HgCd₂SSe₂ (No. 44) by PET-OMat-S (machine-learned potential) → softest optical mode frequency at q = 0 (negative if unstable) 27.76 cm-1